We ran r2SCAN+rVV10 on dimethylaluminum chloride on clean Pt(111) (adsorbed without dissociation, 0.94/nm²) (remark: partly dissociated, with a bond stretched by over 18%) and found that its minimum Al-Pt distance between adsorbate Al and surface Pt is 2.37 Å, its minimum C-Pt distance between adsorbate C and surface Pt is 2.11 Å, its largest change in aluminum-carbon bond length on adsorption is 0.489 Å, its largest change in aluminum-chlorine bond length on adsorption is -0.013 Å and its largest change in carbon-hydrogen bond length on adsorption is 0.010 Å.